DFT results

We ran DFT-r2SCAN on Sn on the Ti site (Sn_{Ti}) in hexagonal Ti5Si3 (pentatitanium trisilicide) (P63/mcm, hexagonal) (most stable of the symmetry-inequivalent sites) and found that its magnetic moment on the Sn atom is 0.0 μ_B, its Ω_rel is 4.2 Å3, its minimum Sn-Si distance is 2.67 angstrom and its minimum Sn-Ti distance is 3.06 angstrom. When Sn hopping between interstitial positions in cubic CoSi2 (cobalt disilicide) (Fm-3m, cubic) is calculated with DFT-r2SCAN, the magnetic moment of Sn at the transition state is 0.0 μ_B, the saddle-point relaxation volume is 26.7 Å3, the closest Sn-Co contact in the saddle-point configuration is 2.41 angstrom and the closest Sn-Si contact in the saddle-point configuration is 2.73 angstrom. We ran DFT-r2SCAN on Sn hopping between interstitial positions in orthorhombic TiSi2 (titanium disilicide) (Fddd, orthorhombic) (lattice parameters a < b < c) and found that its magnetic moment of Sn at the transition state is 0.0 μ_B, its saddle-point relaxation volume is 32.3 Å3, its closest Sn-Si contact in the saddle-point configuration is 2.52 angstrom and its closest Sn-Ti contact in the saddle-point configuration is 2.54 angstrom.